Simulation summary

With HSE06, we obtain for monoclinic Y5ZrSb6 (010) (C2/m) (12.8 Å thick) a near-Fermi-level density of states (DOS, window half-width ≈ 0.2 eV) of 0.242 states/eV per atom.

With vdW-DF3-opt2, we obtain for tetragonal Ti3Ni5 (110) (P4/mmm) (10.8 Å thick) a near-Fermi-level density of states (DOS, window half-width ≈ 0.2 eV) of 0.763 states/eV per atom.

Calculations on orthorhombic NiCuAl (001) (Cmcm) (3.8 Å thick) with HSE06 (remark: doubtful) yield a near-Fermi-level density of states (DOS, window half-width ≈ 0.2 eV) of 0.381 states/eV per atom.

With r2SCAN, we obtain for a (101) film of Y5RuAg4 (about 10 Å thick (on the ordered crystal's own axes), with Cu for the outermost Ag) a near-Fermi-level density of states (DOS, window half-width ≈ 0.2 eV) of 0.773 states/eV per atom.

With r2SCAN, we obtain for monoclinic IrInO4 (001) (P2_1/c) (7.8 Å thick) a near-Fermi-level density of states (DOS, window half-width ≈ 0.2 eV) of 0.377 states/eV per atom.

With HSE06, we obtain for hexagonal BaAu5 (10-10) (P6/mmm) (4.0 Å thick) (remark: doubtful) a near-Fermi-level density of states (DOS, window half-width ≈ 0.2 eV) of 0.207 states/eV per atom.

With LDA, we obtain for monoclinic NiAgSe3 (010) (C2/m) (17.3 Å thick) a near-Fermi-level density of states (DOS, window half-width ≈ 0.2 eV) of 0.611 states/eV per atom.

With HSE06, we obtain for hexagonal CaMgAl (10-10) (P-62m) (6.8 Å thick) (remark: doubtful) a near-Fermi-level density of states (DOS, window half-width ≈ 0.2 eV) of 0.632 states/eV per atom.

Calculations on the (110) surface of La5CS4 (I4/m) (19.3 Å film) with r²SCAN+SOC yield a near-Fermi-level density of states (DOS, window half-width ≈ 0.2 eV) of 0.418 states/eV per atom.

With r2SCAN, we obtain for tetragonal CoAg2Cu2 (101) (I4/mmm) (8.1 Å thick) a near-Fermi-level density of states (DOS, window half-width ≈ 0.2 eV) of 0.516 states/eV per atom, a spin polarisation in the vicinity of the Fermi level of -40.64 % and a max. atomic spin moment ms of 2.022 μ_B.

With LDA, we obtain for Y3CBi (P4/mbm) a near-Fermi-level density of states (DOS, window half-width ≈ 0.2 eV) of 0.670 states/eV per atom.

Calculations on monoclinic Pd8InAl2 (100) (C2/m) (12.9 Å thick) with PBEsol yield a near-Fermi-level density of states (DOS, window half-width ≈ 0.2 eV) of 0.441 states/eV per atom.

Calculations on tetragonal CoGe2 (101) (I4/mcm) (5.6 Å thick) with HSE06 yield a near-Fermi-level density of states (DOS, window half-width ≈ 0.2 eV) of 0.284 states/eV per atom.

Calculations on tetragonal Sc4SiSe3 (100) (I4/mmm) (5.4 Å thick) with PBEsol (remark: doubtful) yield a near-Fermi-level density of states (DOS, window half-width ≈ 0.2 eV) of 0.489 states/eV per atom.

With LDA, we obtain for the (100) surface of KCuFCl2 (I4/mcm) (10.5 Å film) a near-Fermi-level density of states (DOS, window half-width ≈ 0.2 eV) of 0.224 states/eV per atom.

With r2SCAN, we obtain for tetragonal CaTi2Ir3 (101) (P4/mmm) (8.7 Å thick) a near-Fermi-level density of states (DOS, window half-width ≈ 0.2 eV) of 0.539 states/eV per atom.

With r2SCAN, we obtain for tetragonal MoCu (101) (P4/mmm) (8.7 Å thick) a near-Fermi-level density of states (DOS, window half-width ≈ 0.2 eV) of 0.729 states/eV per atom.

With r2SCAN, we obtain for the (10-10) surface of MgNi (P63/mmc) (4.3 Å film) a near-Fermi-level density of states (DOS, window half-width ≈ 0.2 eV) of 0.720 states/eV per atom.

With HSE06, we obtain for the (001) surface of Mn5Ga6 (Immm) (11.8 Å film) a near-Fermi-level density of states (DOS, window half-width ≈ 0.2 eV) of 0.344 states/eV per atom, a spin polarisation in the vicinity of the Fermi level of -27.17 % and a max. atomic spin moment ms of 4.252 μ_B.

Calculations on monoclinic TaTi2Si3 (P2/m) with HSE06 yield a near-Fermi-level density of states (DOS, window half-width ≈ 0.2 eV) of 0.426 states/eV per atom.

With vdW-DF2, we obtain for hexagonal YPd2Sb (10-10) (P6_3/mmc) (11.7 Å thick) a near-Fermi-level density of states (DOS, window half-width ≈ 0.2 eV) of 0.649 states/eV per atom.

Calculations on the (10-10) surface of Sc2Rh3Ga (P-3m1) (11.4 Å film) with r²SCAN+SOC yield a near-Fermi-level density of states (DOS, window half-width ≈ 0.2 eV) of 0.436 states/eV per atom.

With mBEEF, we obtain for hexagonal MgGa2 (0001) (P6_3/mmc) (10.2 Å thick) a near-Fermi-level density of states (DOS, window half-width ≈ 0.2 eV) of 0.371 states/eV per atom.

Calculations on rhombohedral In4GaTe3Se2 (R3m) with mBEEF (remark: doubtful) yield a near-Fermi-level density of states (DOS, window half-width ≈ 0.2 eV) of 0.370 states/eV per atom.

Calculations on tetragonal HfTi2C2N (110) (I4mm) (6.6 Å thick) with optB88-vdW yield a near-Fermi-level density of states (DOS, window half-width ≈ 0.2 eV) of 0.285 states/eV per atom.

With PBEsol, we obtain for rhombohedral Ba2PdAu6Si (R-3m) a near-Fermi-level density of states (DOS, window half-width ≈ 0.2 eV) of 0.417 states/eV per atom, a shear modulus (VRH average) of 21.37 GPa, a Young's modulus E in the Hill approximation of 59.11 GPa, a second-order elastic constant C11 of 120.4 GPa, a second-order elastic constant C12 of 66.32 GPa and a second-order elastic constant C13 of 70.48 GPa.

With r²SCAN+SOC, we obtain for orthorhombic InGa2N2As (Imm2) a near-Fermi-level density of states (DOS, window half-width ≈ 0.2 eV) of 0.102 states/eV per atom.

Calculations on the (110) surface of Ag3Cu7 (P4/mmm) (4.0 Å film) with r2SCAN (remark: doubtful) yield a near-Fermi-level density of states (DOS, window half-width ≈ 0.2 eV) of 0.267 states/eV per atom.

Calculations on a (001) film of VPt3 (about 9 Å thick ({0001} on the underlying hexagonal axes), with Rh for the outermost Pt) with HSEsol yield a near-Fermi-level density of states (DOS, window half-width ≈ 0.2 eV) of 0.744 states/eV per atom.

Calculations on orthorhombic Ba2IrPdIn4 (010) (Amm2) (9.0 Å thick) with r2SCAN yield a near-Fermi-level density of states (DOS, window half-width ≈ 0.2 eV) of 0.493 states/eV per atom.

With PBEsol, we obtain for a (001) film of Pd2Au4In3 (about 8 Å thick (on the ordered crystal's own axes)) a near-Fermi-level density of states (DOS, window half-width ≈ 0.2 eV) of 0.351 states/eV per atom.

Calculations on tetragonal Ta2Ru (101) (P4/mmm) (12.1 Å thick) with HISS+SOC yield a near-Fermi-level density of states (DOS, window half-width ≈ 0.2 eV) of 0.488 states/eV per atom.